Simulation summary

orthorhombic CsAlH4
functional: r²SCAN
V/N: 19.7 A^3/atom

cubic SrMn4Sb12 [No. 204]
functional: r²SCAN
remark: metallic, and in good metals electrons carry most of the heat
Pugh's ductility index (B/G): 1.49
longitudinal sound velocity: 3.54 km s⁻¹
transverse acoustic velocity: 2.11 km s⁻¹
average speed of sound: 2.33 km s⁻¹
characteristic Debye temperature Θ: 234 K
lower limit of lattice thermal conductivity: 0.49 W/mK

Sr2Ca3Pd2 [C2/m]
functional: r²SCAN
mean Sr Bader volume: 26.7 Å^3
mean Ca Bader volume: 24.7 Å^3
mean Pd Bader volume: 50.7 Å^3

cubic Sr3Co4Si4 [No. 217]
functional: r²SCAN
magnitude of the Co quadrupole coupling constant: 9.15 MHz
highest zero-field quadrupole resonance frequency of the Co nuclei: 1.96 MHz
main component Vzz of the EFG tensor at Si: -3.43 ×10²¹ V/m²
(Vxx − Vyy)/Vzz at the Si site: 0.00